## Σ41 (443)[1-10] symmetric tilt grain boundary in CsCl-type IrAl
PBEsol results
remark: not checked against measurements; may depend on the cell's size
W$_{sep}$: 3.94 J/m2